Calculated properties

At the LAK on r2SCAN geometries level, an O atom (bonded to 2 In and 2 Zn at 1.94 to 2.17 Å) in non-crystalline In-Zn oxide of metal composition In:Zn = 1:1 (undefected host, quenched structure no. 6) (remark: such values missed their lab check; a learned potential made the glass) shows a ¹⁷O quadrupolar coupling constant C_Q of 2.91 MHz.

According to harmonic transition-state theory on RPBE//rev-vdW-DF2, the reaction HCHO* → HCO* + H* on Ru(0001) precovered with 11.8 O per nm² (1.02 nm² cell) (remark: the barrier may be too high, as the path starts above the reactants' lowest state; the reactant is unbound in this method, so this means little) has a lg(k_fwd/s⁻¹) at 200 °C of 8.1, a lg(k_fwd/s⁻¹) at 300 °C of 9.1 and a lg(k_fwd/s⁻¹) at 400 °C of 9.8.

At the r²SCAN level, tantalum trialuminide (TaAl3) (No. 139) (tI8 D0₂₂, stretched along [111] under uniaxial stress) (remark: past the first instability in r2SCAN) shows a strain perpendicular to both the pulling direction and [1-10] at 30% axial extension of -7.2 %.

At the ωB97M-V/SMD//B3LYP-D4 level, the intermediate in the aqueous cleavage of the Si-H bond of Si(SiH3)2(OH)-H (a cluster model of silicon) by HF with H3O⁺ (3 further explicit waters, etchant at 1 mol/L, its parts already together, associative path; at this point: adduct) shows a Wiberg bond order (WBO) of the silicon–hydrogen bond to the leaving group of 0.93, an IAO charge on the central Si atom of 0.69 e, an IAO-derived partial atomic charge on the H being displaced of -0.13 e and a Wiberg bond order (WBO) of the new silicon–fluorine bond of 0.48.

According to r2SCAN with HSE06 band edges, an Au dopant on an Y site in trigonal yttrium oxyfluoride has a zero-phonon energy for electron capture at a centre of charge -1 of 3.49 eV, a lattice relaxation energy for electron capture by the -1 charge state of 1.67 eV, a ⟨ħω⟩ (e⁻ capture, initial q = -1) of 53 meV, a HR factor S, lower limit (e⁻ capture, charge state -1) of 31.5, a classical nonradiative multiphonon (NMP) barrier for electron capture in charge state -1 of 0.49 eV and an emission FWHM at 300 K for electron capture in charge state -1 of 0.80 eV.

According to HSE06, interstitial Si in Ge4SeS3 (P-1) (an ordered alloy) has a nearest-neighbor Si-S distance (charge state +4) of 2.14 Å, a nearest-neighbor Si-S distance (charge state +2) of 2.13 Å and a nearest-neighbor Si-S distance (charge state -2) of 2.10 Å.

At the CCSD(T)//ωB97X-D3(BJ) level, the gas-phase protolysis SiHClI2 + HCl → SiCl2I2 + H2 shows a ΔH_rxn at 298 K of -71.6 kJ/mol.

According to r2SCAN+rVV10, the band of the antisymmetric La-O stretch of O bonded to three La and Si (2 modes per cell) at the reacting site after the step SiMe3(NMe2) → SiMe3* + NMe2* on bare hexagonal La2O3(0001) (1.2 nm² cell) (remark: such values missed their lab check in r2SCAN+rVV10; the product may have lower forms; less sure, as it couples to atoms that were held) has an intensity-weighted average harmonic wavenumber of 348 cm⁻¹ and a harmonic frequency ω of the deuterated analog (D for H) of 322 cm⁻¹.

According to r²SCAN, a defect pair of an O self-interstitial and a Si dopant on an Al site in alpha-alumina (No. 167) (charge +1, C1 symmetry, local vibrational mode: the 2nd highest of 2, shared by the defect's O and Si) (remark: its lab check passed, but had no case like this) has a harmonic vibrational wavenumber of 935 cm⁻¹, a harmonic wavenumber for ²⁸Si → ³⁰Si isotopic substitution at the Si atom of the defect of 924 cm⁻¹ and a harmonic LVM frequency with the defect's ¹⁶O replaced by ¹⁸O of 928 cm⁻¹.

According to r²SCAN, β-Ga2O3 (C2/m) with 4.17% Ta occupancy of the Ga sublattice (N_Ta = 1.6×10²¹ cm⁻³) (periodic supercell, dopant charge state q = 0, site next to 6 O, undoped r2SCAN cell parameters, site point group m, SOC not included) (remark: not checked against measurements) has a Ta character of the CBM of 4.9 % and a minority-minus-majority spin splitting of the conduction band minimum (CBM) of 0.055 eV.

At the HSE06 on r2SCAN geometries level, I:CdS in the wurtzite (P6₃mc) structure at [I] = 5.5×10²⁰ cm⁻³, i.e. 2.78% of the S sites (neutral dopant repeated periodically, cell clamped at the dopant-free r2SCAN+rVV10 lattice, SO coupling ignored) (remark: this method missed its lab check) shows a cc component of the optical mass tensor for undoped host bands rigidly filled to the same electron density of 0.338 m₀ and an optical mass tensor component normal to c for undoped host bands rigidly filled to the same electron density of 0.370 m₀.

According to harmonic transition-state theory on RPBE//rev-vdW-DF2, the reaction Rh(EtCp)(chd)* + O* → Rh(chd)* + cyclo[C(CH2CH3)(O)CHCHCHCH]* on Rh(211) (chd: 1,3-cyclohexadiene) (remark: an adsorbate's ring lies on the surface, and has nearly left its metal; a much lower path may exist; only an estimate, as no saddle converged) has a log10 of the forward reaction rate per site in s⁻¹ at unit coverages and 200 °C of -9.2, a log10 of the forward reaction rate per site in s⁻¹ at unit coverages and 300 °C of -5.2 and a log10 of the forward reaction rate per site in s⁻¹ at unit coverages and 400 °C of -2.4.

At the r2SCAN+rVV10//rev-vdW-DF2 level, dissociation of adsorbed Ni(C2H5)Cl into Ni(C2H4)Cl* and H* on Al-terminated NiAl(100) (remark: this method puts whole depositions too far uphill) shows a ΔE_rxn (species adsorbed separately) of -0.30 eV.

According to rev-vdW-DF2//r2SCAN+rVV10, the etch step COF2(g) → COF (on 1 Mg and 1 O) + F (on 2 Mg), with the surface's Mg-O parted (COF2 breaking its C-F bond) on clean MgO(100) (1.41 nm² surface cell) (remark: not checked against measurements; the product is barely a minimum) has a reaction energy ΔE_r (product relative to isolated reactants) of -0.66 eV.

At the rev-vdW-DF2 level, an adlayer of AlCl on aluminum-terminated ZrAl3(110) with the D0₂₃ structure (surface cell area 1.47 nm²) shows an eΦ at an adsorbate coverage of 5.4 per nm² of 5.27 eV, an average net Bader charge on each adsorbate at 5.4 nm^-2 of -0.21 e, an eΦ at an adsorbate coverage of 6.8 per nm² of 5.42 eV, an average net Bader charge on each adsorbate at 6.8 nm^-2 of -0.19 e, an eΦ at an adsorbate coverage of 8.2 per nm² of 5.46 eV and an eΦ at an adsorbate coverage of 9.5 per nm² of 5.23 eV.

According to PBEsol ΔSCF on r2SCAN+rVV10 geometries, a C atom (in C13H17HfO; bonded to 3 H and C; 3.8 Å above the adsorbate-free surface's top heavy atom) of the adsorbed product of the step Si-H* + Hf(MeCp)2Me(OMe) → Si-Hf(MeCp)2(OMe)* + CH4 on Si(100)-(2×1):H with H–Si–Si–H dimers (surface coverage 0.85 nm⁻²) (remark: not checked against measurements; the product may have lower forms) has a core-level C 1s binding-energy shift (relative to C bonded to 3 H and C in gaseous Hf(MeCp)2Me(OMe)) of -0.40 eV.

According to HSE06 on r2SCAN geometries, an O atom (bonded to 2 In and 2 Ga; 2.81 Å from the defect) at an O vacancy (charge 0; the missing O was bonded to 1 In and 2 Ga; nearest metals In at 1.4 Å, Ga at 1.8 Å, Ga at 2.3 Å, In at 3.5 Å and In at 3.5 Å) in amorphous In-Ga-Zn-O (In:Ga:Zn = 3:1:1) (remark: such values missed their lab check; a learned potential made the glass; it may ionize in a larger cell) has a ¹⁷O quadrupolar coupling constant C_Q of 2.62 MHz.

At the r2SCAN ΔSCF on r2SCAN+rVV10 geometries level, a C atom (bonded to 3 H and C; one of 2 alike) of intact adsorbed SiH3(NEt2) on bare NiSi (010) substrate (Pnma axes, b < a, c) (surface coverage 0.89 nm⁻²) (remark: not checked against measurements; the thin slab distorts; the surface is metastable, as it has a lower form) shows a core-level C 1s binding-energy shift (relative to C bonded to 3 H and C in gaseous SiH3(NEt2), after adding the adsorbate-free surface's work function) of -0.64 eV, an initial-state part of the C 1s shift (relative to C bonded to 3 H and C in gaseous SiH3(NEt2), after adding the adsorbate-free surface's work function) of 1.36 eV and a final-state (screening) part of the C 1s shift (relative to C bonded to 3 H and C in gaseous SiH3(NEt2), after adding the adsorbate-free surface's work function) of -2.00 eV.

At the HSE06+rVV10 on r2SCAN+rVV10 geometries level, one Ca atom on free-standing monolayer 1H-WSe2 with two neighbouring empty Se columns (remark: the same calculation in r2SCAN+rVV10 missed its lab check) shows an E_b at the lowest-energy site, relative to the free atom (positive = bound) of 3.84 eV and an energy of the lowest-energy site referenced to the adatom on the pristine sheet of -3.09 eV.

At the DD-RSH-CAM level, a Rh dopant on a Cd site in zinc-blende cadmium sulfide (No. 216) shows a nearest-neighbor Rh-S distance (charge state +2) of 2.25 Å, an off-center displacement of Rh (charge state +2) of 0.08 Å, a nearest-neighbor Rh-S distance (charge state +1) of 2.31 Å, an off-center displacement of Rh (charge state +1) of 0.02 Å, a nearest-neighbor Rh-S distance (charge state 0) of 2.46 Å and an off-center displacement of Rh (charge state 0) of 0.03 Å.

At the G0W0@ωB97X-D3(BJ)//ωB97X-D3(BJ) level, gaseous IrMeCl2 (name: dichloro(methyl)iridium) (remark: not checked against measurements) shows a binding energy of occupied level 19, counted from the highest, with levels of like energy grouped of 24.6 eV and a binding energy of occupied level 20, counted from the highest, with levels of like energy grouped of 25.3 eV.

According to LAK on r2SCAN geometries, an O atom (bonded to 2 Ga and 1 Zn at 1.81 to 1.98 Å) in non-crystalline Ga-Zn oxide of metal composition Ga:Zn = 1:1 (undefected host, quenched structure no. 7) (remark: such values missed their lab check; a learned potential made the glass) has a ¹⁷O quadrupolar coupling constant C_Q of -4.28 MHz.

At the r2SCAN+rVV10//rev-vdW-DF2 level, the reaction chd* → cyclo[CH2CHCHCHCHCH]* + H* on Mo(110) precovered with 3.6 PF3 per nm² (1.12 nm² cell, chd: 1,3-cyclohexadiene) (remark: the same calculation in rev-vdW-DF2 missed its lab check on clean surfaces' barriers) shows an intrinsic activation energy of the surface step, from the adsorbed reactant of 0.15 eV and a coverage-induced shift of the transition-state energy from its clean-surface value, both relative to the gas phase of -0.09 eV.

At the RPBE level, interstitial O at the (11-21)[1-100] symmetric tilt grain boundary in hcp Ti (areal density of 1 O per 0.25 nm² of interface, extension normal to the interface at 0 K, in-plane cell vectors frozen, 36-site bicrystal, minimum width 5.1 Å, interfaces 13 Å apart, strain relative to the O-free bicrystal length, tensile stress positive) (remark: a lower structure of the boundary may exist; the cell's two boundaries interact; the boundary hardly binds this guest, so it's unlikely to reach this coverage) shows a normal stress under 18% tensile strain of 15.1 GPa and a normal stress under 21% tensile strain of 15.3 GPa.

At the DD-r2SCAN level, As on N's site next to Ca on Ga's site in wurtzite GaN (P63mc) (in its lowest form at each charge) (remark: not checked against measurements) shows a (+2/+1) charge transition level above the VBM of 0.77 eV, a pressure derivative of the (+2/+1) level position above the valence-band maximum of 5 meV/GPa and a d(E_C − E_T)/dp, +2/+1 level of 33 meV/GPa.

According to r²SCAN, amorphous indium hafnium zinc oxide (In:Hf:Zn = 3:1:2 in atomic ratio) with interstitial hydrogen (number of atoms: 145, sample index: 5, Fermi level: CBM, reference: ½H2) (remark: a learned potential made the glass; not checked against measurements; includes a lasting rearrangement of the glass) has an energy of formation at the most favourable site as a hydroxyl group with two neighbouring trapped electrons (charge -1) of -0.12 eV.

According to r²SCAN, Pt hopping between interstitial positions in zinc-blende indium phosphide (path: the lowest for long-range travel, charge 0) (remark: this method missed its lab check) has a volume of migration, defined as +∂E_m/∂p of -3.1 Å^3, a minimum ∂E_m/∂ε_biax over orientations, (001) plane, tensile strain positive of 10 meV/%, a maximum ∂E_m/∂ε_biax over orientations, (001) plane, tensile strain positive of 13 meV/%, a minimum strain derivative of the migration barrier over orientations, uniaxial stress along [110] (tensile strain positive) of -25 meV/% and a maximum strain derivative of the migration barrier over orientations, uniaxial stress along [110] (tensile strain positive) of 35 meV/%.

At the harmonic transition-state theory on optB88-vdW//rev-vdW-DF2 level, the reaction Ru(dmbd)(CO)2* → Ru(CO)2* + dmbd* on Al/Ru-terminated RuAl(110) (dmbd: 2,3-dimethylbutadiene) (remark: the same calculation in rev-vdW-DF2 missed its lab check on barriers; the saddle is mainly another motion than the bond's breaking) shows a lg(k_fwd/s⁻¹) at 200 °C of 1.1, a lg(k_fwd/s⁻¹) at 300 °C of 3.0, a lg(k_fwd/s⁻¹) at 400 °C of 4.3 and a log10 of the reverse rate coefficient in s⁻¹ per surface site at 300 °C, for unit coverages of the reacting species of 2.0.

According to harmonic transition-state theory on optB88-vdW//rev-vdW-DF2, the reaction SiH3CH3* → CH3* + SiH3* on Co/Si-terminated CoSi(100) precovered with 1.9 (EtCp) per nm² (surface cell area 1.56 nm²) (remark: the same calculation in rev-vdW-DF2 missed its lab check on clean surfaces' barriers) has a log10 of the reverse rate coefficient in s⁻¹ per surface site at 300 °C, for unit coverages of the reacting species of 3.7 and a log10 of the reactive uptake coefficient at 300 °C, excluding site blocking by the layer of -3.1.

According to LC-ωPBE-D3(BJ)/SMD//B3LYP-D4, Hf–N bond scission in Hf(OH)3-NHHf(OH)3 (oxidized Hf nitride surface cluster) by aqueous H2O2 with retention of the O–O bond (extra explicit waters: 3, etchant: 1 M, path: new group binds to the metal first) (remark: this method missed its lab check; in ωB97M-V/SMD it lies below a neighboring minimum, so is no barrier from that side; includes the metal's uptake of water; the metal may hold too few waters; forms with a further bridge, which can be much lower, were left out) has a free energy of the hydrogen-transfer transition state TS2 with respect to the isolated reactants at 25 °C of -169.9 kJ/mol and a G(TS3, H transfer) − G(isolated reactants) at 25 °C of -194.4 kJ/mol.

At the ωB97X-D3(BJ) level, gaseous Mg(tBu)2⁺ (doublet, cation of: bis(tert-butyl)magnesium) shows a zero-point energy correction of 6.517 eV.

According to r²SCAN, an interstitial Y atom in fluorinated silicate glass (SiOF) containing 7% F (Fermi level in the centre of the gap) (remark: not checked against measurements; the glass is a bond-switching model) has a ground-state charge state of 1 e.